First-principles data

Within transition-state theory on rev-vdW-DF2//r2SCAN+rVV10, tricarbonyl(cycloheptatriene)molybdenum adsorbed on amorphous SiO2 with 4.1 OH/nm² (1.45 nm² cell, gas at 10 Pa) (remark: not checked against measurements; one patch of a glass that a learned potential made; the slab has a lower form) is found to have a log10 of the equilibrium site occupancy (fraction of sites) by the intact molecule at 250 °C, neglecting reactions of -6.1.
(1,3-cyclohexadiene)(p-cymene)ruthenium adsorbed on a full inhibitor layer of acetic acid (bound by AcOH + NH2* → C2H3O2* + NH3; 4.3 per nm²) on amorphous Si3N4, surface groups: 4.3 NH2/nm² + 4.3 NH/nm² (1.16 nm² cell, gas at 10 Pa) was studied in transition-state theory on r2SCAN+rVV10 (remark: not checked against measurements; one patch of a glass that a learned potential made; the slab has a lower form; with estimated vibrations), where its log10 of the equilibrium site occupancy (fraction of sites) by the intact molecule at 250 °C, neglecting reactions equals -6.7.
Tris(dimethylamino)silane adsorbed on a full inhibitor layer of aniline (bound by aniline → C6H6N* + ½ H2; 2.0 per nm²), less one molecule per cell, on bare W(110) (1.48 nm² cell, gas at 10 Pa) was studied in transition-state theory on rev-vdW-DF2//r2SCAN+rVV10 (remark: not checked against measurements; with estimated vibrations), where its log10 of the equilibrium site occupancy (fraction of sites) by the intact molecule at 250 °C, neglecting reactions equals -3.7.
Phenylphosphonic acid adsorbed on amorphous HfO2 with 6.7 OH/nm² (1.19 nm² cell, gas at 10 Pa) was studied in transition-state theory on HSE06-D3(BJ)//r2SCAN+rVV10 (remark: not checked against measurements; one patch of a glass that a learned potential made), where its log10 of the equilibrium site occupancy (fraction of sites) by the intact molecule at 250 °C, neglecting reactions equals 0.0.
3-hexyne adsorbed on clean Ru(0001) (1.01 nm² cell, gas at 10 Pa) was studied in transition-state theory on r2SCAN+rVV10, where its log10 of the equilibrium site occupancy (fraction of sites) by the intact molecule at 250 °C, neglecting reactions equals 0.0.
1-hexene adsorbed on amorphous Al2O3 with 7.2 OH/nm² (1.11 nm² cell, gas at 10 Pa) was studied in transition-state theory on r2SCAN+rVV10 (remark: not checked against measurements; one patch of a glass that a learned potential made; the slab has a lower form), where its log10 of the equilibrium site occupancy (fraction of sites) by the intact molecule at 250 °C, neglecting reactions equals -6.4.